crystal	case	method	remark	segregation energy relative to a substitutional site in bulk Ru (negative = favorable segregation) [eV]
Mg solute at the Σ7(21-30)[0001] STGB in hcp Ru	substituting for Ru 1.1 Å from the boundary plane, one solute atom per 0.61 nm²	DFT-r2SCAN	this method missed its lab check	-0.69